formula  space group  system  functional  remark  principal ¹¹⁵In hyperfine value (smallest in size) [MHz]  principal ¹¹⁵In hyperfine value (middle in size) [MHz]  principal ¹¹⁵In hyperfine value (largest in size) [MHz]
bixbyite indium sesquioxide  Ia-3, #206  Os at the In position (Os_In), charge +1, spin 1, on the In site with 6 O at a mean 2.18 Å, about Ci symmetry, nucleus: In with 6 O at 2.11 to 2.22 Å, 3.83 Å from the atom with the most spin, mean of 2 alike  HSE06  rough, as it's sensitive to the k-mesh; the isotropic part lacks core polarization  24.4  24.7  28.5